Calculated properties

- AgInSe2 (silver indium selenide) (No. 166), Zn_In, Zn doping level: 14.3%: DFT (PBEsol) density of states N(E) averaged over approximately EF ± 0.4 eV 0.401 states/eV per atom
- TiCu2Al (No. 225): MS-B86bl density of states N(E) averaged over approximately EF ± 0.4 eV 0.423 states/eV per atom